Task: estimate the DFT (r2SCAN) result for EuTmCuS₃ (Cmcm, #63).
Answer: total magnetic moment without the Tm 4f contribution 7 μB per formula unit and μ_0M excluding Tm 4f moments 0.66 T